Simulation summary

OH⁻ + PH fragmentation channel in DEA to gaseous PH(OH)
functional: ωB97M-V//ωB97X-D3(BJ)
remark: not checked against measurements
thermochemical threshold energy at 0 K: 2.16 eV